First-principles data

r2SCAN+rVV10 predicts that Sn4CaSe5 (I4/m) has an enthalpy of formation of -0.80 eV atom⁻¹. r2SCAN's bands fitted to HSE06's (with spin-orbit coupling) predicts that AlGaZnGeN4 (I-4) (temperature: 600, bands: hse06, carriers: holes, doping: 21) has a HSE06 band gap of the underlying bands, including spin–orbit coupling of 3.55 eV. Boltzmann equation in PET-MAD, on a structure that the potential relaxed and DFT didn't gives InCuGe2N4 (I-4) (temperature: 300, grain: 20) a MLIP-BTE average phonon linewidth normalized by frequency at room temperature of 1.42 %, a ratio of coherences' conductivity κ_C to total lattice thermal conductivity at room temperature (Boltzmann equation, machine-learned force field) of 1.05 %, a MLIP-BTE ratio of four-phonon to total scattering for heat-conducting modes at room temperature of 19.6 % and a phonon mean free path at which the normalized cumulative κ_L reaches 0.5 (BTE with an MLFF, T = 300 K) of 155.9 nm. strained cells' levels (r2SCAN, without spin-orbit coupling) gives BaLaThCu3Sb4 (Cc) (temperature: 300, bands: hse06, carriers: holes, doping: 19) a hole deformation potential of 1.2 eV. r²SCAN gives Co2Al4O9 (P-3c1) (temperature: 300) a κ_ph ∥ c (300 K, BTE, r2SCAN) of 34.18 W/mK. Eliashberg theory (on r2SCAN's linear response, with PBEsol's spin-orbit correction) predicts that GaPt2Ge3 (P-4m2) (spin-orbit: if heavy) has a clean-limit coherence length (r2SCAN, with any SOC correction) of 4299 nm and a λ⟨ω²⟩ (r2SCAN, with any SOC correction) of 92 meV². r²SCAN gives SiBCP (P3m1) an enthalpy of formation of -0.25 eV atom⁻¹. r²SCAN predicts that BaTeO3 (R3c) has a shear modulus of 16 GPa and an E of 42 GPa. PBEsol predicts that Sn2AsTe (R-3m) has a shear modulus of 20 GPa and an E of 54 GPa. Boltzmann equation in r2SCAN+rVV10 gives In6Cu3TlGeTe13 (R3) (temperature: 300) a mean phonon thermal conductivity κ_ph at room temperature calculated using r2SCAN with van der Waals corrections of 0.25 W/mK, a lattice thermal conductivity along the least conductive direction at room temperature (BTE, r2SCAN) of 0.24 W/mK, a κ_L anisotropy (max/min) at room temperature from the r²SCAN phonon BTE of 1.10, a mean relative phonon linewidth at room temperature (BTE, r2SCAN) of 5.20 % and a ratio of coherence conductivity κ_c to total lattice thermal conductivity κ_L at room temperature (BTE with the r2SCAN functional) of 58.00 %. r²SCAN predicts that a (312)-oriented surface of Ru4Zr2ScEr (P4/mmm) has a surface formation energy of 2.32 J m⁻². r²SCAN gives Cd5MgCa2BaAsP5 (P3m1) a net magnetization of 0.00 μB/atom. r2SCAN, for the best-conducting or the mean polarisation gives V2NbO3 (P4/mmm) (remark: above a zero of ε1 at 1.28 eV that is too damped to count) a lowest plasmon excitation energy (polarization-averaged or polarized along the best-conducting direction) of 13.78 eV. strained cells' levels (r2SCAN, without spin-orbit coupling) gives Mg2Sb2Te5 (P-3m1) (temperature: 900, bands: hse06, carriers: holes, doping: 19) a hole deformation potential of 3.8 eV. HSE06 gives Sn5P12S5 (Pm) a calculated band gap of 0.60 eV. r2SCANh predicts that LaN3F2 (P21/m) has a static relative permittivity of 7.8. PBE0 predicts that ErCsO2 (I-42d) has a static relative permittivity of 10.1. r2SCAN+rVV10 gives PbCa3Te4 (Pmmm) a ρ of 5.32 g/cc, an energy above the convex hull of competing phases of 12 meV atom⁻¹ and an atomization energy per atom of 4.03 eV atom⁻¹. r2SCAN+rVV10, from the optical spectrum gives Au8MgK6 (Immm) an intraband plasma energy ħω_p of 4.33 eV. HSE06 predicts that Sn2Sr6NH (Fm-3m) has a calculated smallest valence-to-conduction band separation at the same k-point of 0.54 eV. optB86b-vdW predicts that PdTe2 (R-3m) has a ρ of 7.68 g/cc, an energy above the convex hull of competing phases of 73 meV atom⁻¹ and a N(E_F) of 0.52 per eV per atom. In the lab, PdTe2 (Cd(OH)2 (C6) type, P-3m1) shows a density of 8.3 g/cm³ (single crystal, X-ray density). r2SCAN+rVV10 predicts that Hg3As2Se6 (I-43m) has an enthalpy of formation of -0.18 eV atom⁻¹. r²SCAN predicts that a (001)-oriented surface of Be5Ge2Si3N10 (P-4m2) has a surface formation energy of 2.75 J m⁻². r²SCAN predicts that SnZnY (P63/mmc) has a shear modulus of 49 GPa and an E of 120 GPa.